compound, system, functional, remark, E(0/-1) − EV in terms of the 4H-SiC valence band edge [eV], E(-1/-2) − EV in terms of the 4H-SiC valence band edge [eV]
C vacancy near the interface of SiO2 on 4H-SiC(11-20), "5.3 Å into the 4H-SiC from interface 2, at a site bonded to 4 Si", HISS, one site in one model; a metastable level in HSE06; the same calculation in HSE06 missed its lab check, 3.24, 3.19